At the r2SCAN+rVV10 level, the reaction O-H* + SiMe3Cl → O-SiMe3* + HCl (SiMe3Cl = chlorotrimethylsilane) on methylated a-SiO$_2$ (SiOCH model) with 2.8 Si-CH$_3$ and 1.4 OH per nm² (1.45 nm² of surface per supercell) (remark: not checked against measurements; one patch of a glass that a learned potential made; the slab may have a lower form) shows a reaction energy (from the separated reactants to the adsorbed products) of -0.63 eV, a reaction energy (from the separated reactants to the separated products) of -0.28 eV and a desorption energy of the gaseous product of 0.35 eV.

According to r2SCAN-D4//PBE0-D3(BJ), the gas-phase reaction La(OMe)3 + H2O → La(OH)(OMe)2 + MeOH (remark: not checked against measurements; the saddle lies below the separated products; the reactants first form a complex; the barrier from the reactants' complex may be much higher) has an activation enthalpy at 298 K (one step, from separated reactants) of -65.5 kJ/mol.

At the RPBE//r2SCAN+rVV10 level, phenylphosphonic acid adsorbed on bare Cu(111) (0.88 nm² cell) (remark: not checked against measurements) shows a molecular adsorption energy (negative if bound) of 0.47 eV.

At the RPBE//rev-vdW-DF2 level, W(CH$_3$)$_2$* + O* → W(CH$_2$)(CH$_3$)* + OH* on W(110) shows an activation barrier from the separately adsorbed reactants of 1.43 eV.

At the rev-vdW-DF2//r2SCAN+rVV10 level, the reaction C3H7O* → C3H6 + O* + H* at a full inhibitor layer of isopropanol (bound by iPrOH + OH* → C3H7O* + H2O; 5.0 per nm²) on amorphous HfO2 with 6.7 OH per nm² (1.19 nm² cell) (remark: r2SCAN+rVV10 missed its lab check on layers' densities and losses; a lower path may exist; one patch of a glass that a learned potential made) shows an activation barrier of 1.77 eV.

At the RPBE//rev-vdW-DF2 level, the reaction RuCp2(g) + 1/3 (CH3)3CNH2(g) → Ru(s) + 2 CpH(g) + 1/3 CH3CCH(g) + 1/3 HCN(g) (remark: this method missed its lab check, putting depositions too far uphill) shows an electronic reaction energy of 1.62 eV, a reaction free energy with each gas at 1 bar (200 °C) of 0.28 eV, a reaction free energy with each gas at 1 bar (300 °C) of 0.02 eV and a reaction free energy with each gas at 1 bar (400 °C) of -0.22 eV.

At the transition-state theory on r2SCAN+rVV10 level, MoO2Cl2 adsorbed on a full inhibitor layer of hexafluoroacetylacetone (enol) (bound by Hhfac → C5HO2F6* + ½ H2; 2.8 per nm²) on clean TiN(100) (1.78 nm² supercell, gas pressure 10 Pa) (remark: not checked against measurements; its electronic state is in doubt; with estimated vibrations) shows a log10 of the equilibrium fractional coverage by the intact molecule, ignoring reactions (400 °C) of -10.3.

According to r2SCAN + transition-state theory with r2SCAN vibrations, a surface Li vacancy on L1_2-Al$_3$Li(110) with Al/Li termination (lowest-energy surface reconstruction found within the (1×1) cell) (remark: this method missed its lab check on pure metals' adatoms; this form of the face wouldn't be stable in equilibrium) has a log10 of the defect's own diffusion coefficient in cm²/s at 300 °C (along [001]) of -4.5, a log10 of the surface mass-transport diffusivity δD in cm³/s at 100 °C (along [001], stoichiometric crystal) of -21.5, a log10 of the surface mass-transport diffusivity δD in cm³/s at 300 °C (along [001], stoichiometric crystal) of -17.3 and a log10 of the surface mass-transport diffusivity δD in cm³/s at 400 °C (along [001], stoichiometric crystal) of -16.1.

At the r2SCAN level, a pair made of substitutional nitrogen and substitutional gold in diamond cubic Si (charge +1, Cs symmetry, atom: the defect's N, with 3 Si as neighbours) shows an on-site force constant (stiffest axis, with all other atoms held) of 17.3 eV/Å², an on-site force constant (middle axis, with all other atoms held) of 17.3 eV/Å² and an on-site force constant (softest axis, with all other atoms held) of 5.51 eV/Å².

According to PBE0-D3(BJ)//ωB97X-D3(BJ), the gas-phase dissociative ionization e⁻ + InMe(OEt) → InMe⁺ + OEt + 2 e⁻ (remark: not checked against measurements; a structure keeps a stray imaginary mode) has a thermochemical threshold energy at 0 K of 9.03 eV.

At the harmonic transition-state theory on RPBE//rev-vdW-DF2 level, the reaction Ru(Me-amd)2(CO)2* → Ru(Me-amd)(CO)2* + Me-amd* on Al-terminated RuAl(100) (Me-amd: N,N'-dimethylacetamidinate) (remark: the saddle is mainly another motion than the bond's breaking) shows a log10 of the forward rate constant in s⁻¹ (200 °C) of 4.1, a log10 of the forward rate constant in s⁻¹ (300 °C) of 5.6, a log10 of the forward rate constant in s⁻¹ (400 °C) of 6.7, a log10 of the backward rate constant in s⁻¹ (300 °C, per site at unit coverages) of -23.2 and a log10 of the reaction probability per collision from the gas (300 °C) of -16.2.

According to RPBE//rev-vdW-DF2, Cl atom transfer from adsorbed WCl$_6$ to the Si-terminated (112) surface of tetragonal WSi$_2$, leaving WCl$_5$* (remark: the barrier may be too low, as DFT didn't follow the whole path; the top lies below the separated reactants or products) has an activation barrier from the adsorbed reactant of -0.04 eV and an energy of the transition state relative to the gas-phase reactant of -1.34 eV.